| formula | space group | case | method | remark | result |
|---|---|---|---|---|---|
| a-In-Ga-O (cation ratio In:Ga = 1:1) | - | O atom (neighbours Ga at 1.86 Å (which has 4 O), Ga at 1.95 Å (4 O), In at 2.06 Å (6 O); 2.61 Å from the defect) at an O vacancy holding two H (charge 0; as two H on metals; the missing O was bonded to 2 In and 1 Ga; nearest metals Ga at 1.7 Å, In at 2.2 Å, In at 2.2 Å, In at 3.6 Å and Ga at 3.7 Å) | LAK ΔSCF on r2SCAN geometries | not checked against measurements; a learned potential made the glass | core-level O 1s binding-energy shift (relative to its element's mean in the defect-free film) -0.28 eV |
| zinc-blende SiGe | F-43m | Mn on Si's site, an ordered alloy, charge +1, spin 1, about Td symmetry, nucleus: Si with 4 Ge at 2.40 Å, 7.86 Å from the atom with the most spin, mean of 12 alike | HSE | may be spin-contaminated; the isotropic part lacks core polarization | principal ²⁹Si hyperfine value (smallest in size) -0.02 MHz; principal ²⁹Si hyperfine value (middle in size) -0.15 MHz; principal ²⁹Si hyperfine value (largest in size) 2.67 MHz |
| Fe on Si's site near the interface of pseudomorphic Si0.75Ge0.25 on Si(001) | - | 2.1-Å depth into Si₀.₇₅Ge₀.₂₅ relative to interface 1, bonded to 4 Si atoms | HISS | one site in one model; one charge is only metastable | transition level above valence band of Si0.75Ge0.25 (+1/0) -0.04 eV |
| Al1 N1 | - | Zn_Al–Li_Al center, charge -1, spin 1, about Cs symmetry, nucleus: Al with 4 N at 1.87 to 1.91 Å, 1.91 Å from the atom with the most spin | r2SCAN on HSE06 geometries | the isotropic part lacks core polarization | isotropic ²⁷Al hyperfine coupling a -12.1 MHz; axial ²⁷Al hyperfine coupling b (A∥ = a + 2b) 0.54 MHz |
| outward diffusion of N at the Sc-terminated ScSi(010) surface | - | axes c < a < b, the most weakly bound atom of an adsorbed layer of 5.2 N atoms/nm² (3 per cell), with the others left on the surface, from its most stable site 2.15 to 4.3 Å deep to that up to 2.15 Å deep | r2SCAN+rVV10 + harmonic transition-state theory on rescaled rev-vdW-DF2 geometries and vibrations | not checked against measurements | log10 of the rate constant in s⁻¹ (200 °C) -0.8; log10 of the rate constant in s⁻¹ (300 °C) 1.6; log10 of the rate constant in s⁻¹ (400 °C) 3.3 |
| Pt(cyclo[CCHCHCHCH])(ads) on platinum (111) | - | - | rev-vdW-DF2 | this method missed its lab check; an adsorbate's ring lies on the surface, and has nearly left its metal | formation energy (against Pt(s), CH4(g) and H2(g)) 5.68 eV |
| OH-terminated α-cristobalite SiO₂(101) with 4.9 single Si-OH groups per nm² | - | band of the bend of OH bonded to Si (mixed with the motion of the slab's own bonds; the lower in wavenumber of 2 such; one mode per cell) at the reacting site after the step O-HfCl3* + MeNH2 → O-HfCl2(NHMe)* + HCl (earlier: HfCl4 binds at O-H and loses Cl as HCl), 1.6 nm² surface cell | r2SCAN+rVV10 | not checked against measurements; the product may have lower forms; less sure, as it couples to atoms that were held | infrared intensity (per cell, field normal to the surface) 110 km/mol |
| Al3 Pd2 | P3̄m1 | Ni2Al3-type (D5₁₃), relaxed shear on (112̄0) along [0001] | r²SCAN | the indices depend on the axes' setting, which may be turned 180° about c from the usual one | stiffness of the softest long-wavelength acoustic wave (at 17.5% shear strain) 8.2 GPa |
| gas-phase reaction MoO2(acac)2 + C6H5OH → MoO(OC6H5)(acac)2(OH) | - | second reactant: a molecular model of a phenolic hydroxyl; surface modeled: an oxidised carbon mask, or a resist; acac: acetylacetonate | ωB97X-V | - | H-O distance (broken bond, in the product) 3.21 Å; H-O Mayer bond order (broken bond, in the product) 0.00; Mo-O distance (new bond in the product) 1.89 Å; Mo-O Mayer bond order (new bond in the product) 0.94; H-O distance (new bond in the product) 0.97 Å; H-O Mayer bond order (new bond in the product) 0.91 |
| aqueous [Mn(C2H5NO2)(OH)(H2O)4]²⁺ | - | octahedral, quintet, ligand bound by 1 carboxyl O, protonated at amine N; ligand, in any protonation state: glycinate | ωB97M-V/SMD//B3LYP-D4 with no outer waters | - | Wiberg bond order from Mn to the ligand's carboxyl O 0.35; Wiberg bond order from Mn to hydroxide 0.75; lowest Wiberg bond order from Mn to water 0.19; highest Wiberg bond order from Mn to water 0.25 |
| amorphous In-Zn oxide (In:Zn = 1:2) | - | In atom (with a share of the trapped electrons; neighbours O at 2.07, 2.08 and 2.32 Å; nearest metal In at 2.79 Å; 3.04 Å from the defect) at interstitial H (charge -1; as a hydroxyl; nearest metals Zn at 2.3 Å, Zn at 2.4 Å, In at 2.8 Å, Zn at 3.0 Å and In at 3.0 Å) | LAK ΔSCF on r2SCAN geometries | not checked against measurements; a learned potential made the glass; it may ionize in a larger cell; metals trap two of the electrons, and in HSE06 such forms are almost never as stable as charge +1; without the cell's charged background, about 0.2 eV higher per unit of positive charge | core-level In 3d binding-energy shift (relative to its element's mean in the defect-free film) -0.25 eV |
| initially bare GaN(101̄0) after substitution of 6.1 N per nm², each by 3 F | - | removal of one surface atom as GaF3(g), 0.99 nm² supercell | HSE06//r2SCAN+rVV10 | not checked against measurements; a rebuilt layer, which a real surface needn't reach; an upper bound | removal energy (at the easiest site found, with any ligands taken from the surface) 1.34 eV |
| amorphous multicomponent oxide with In, Ga and Zn cations in a mole ratio of 3:2:1 | - | O atom (bonded to 1 In, 1 Ga and 2 Zn; 2.75 Å from the defect) at interstitial H (charge -1; as H on metal; nearest metals Zn at 1.7 Å, Zn at 1.8 Å, Ga at 3.1 Å, Zn at 3.1 Å and Ga at 3.2 Å) | r²SCAN | not checked against measurements; a learned potential made the glass; usually not the lowest form at this charge; without the cell's charged background, about 0.2 eV higher per unit of positive charge; with the core hole its sign may differ | initial-state O 1s binding-energy shift (relative to its element's mean in the defect-free film) 0.09 eV; initial-state O 1s binding-energy shift (relative to the same atom without the defect) -0.11 eV |
| antipolar Pbca phase of ZrO₂ with Sr and Ta substituted on 3.12% and 6.25% of the cation sites, respectively | - | cell and ions relaxed to zero stress, single Zr₂₉Ta₂SrO₆₄ SQS cell | r2SCAN+rVV10 | - | mean Bader charge of Ta 3.04 e; mean Bader charge of Zr 2.69 e; mean Bader charge of Sr 1.59 e; mean Bader charge of O -1.34 e |
| amorphous In-Ga oxide (In:Ga = 2:1) | - | O atom (bonded to 2 In and 1 Ga at 1.90 to 2.18 Å), defect-free, quenched sample 3 | LAK on r2SCAN geometries | such values missed their lab check; a learned potential made the glass | quadrupole coupling C_Q of ¹⁷O 3.35 MHz |
| coherent rutile TiO₂/SnO₂ multilayer with periodic (101) stacking | - | unstressed stack of alternating 3- and 1-cation-plane slabs, Pc space group, ideal rutile coordinate system | r2SCAN+rVV10 | not checked against measurements; the rutile cell can't hold a distortion that may lower it | lattice constant a 4.625 Å; lattice constant b 4.635 Å; lattice constant c 3.025 Å; volume per formula unit 32.42 Å³; largest deviation of a cell angle from 90° 0.1 degrees |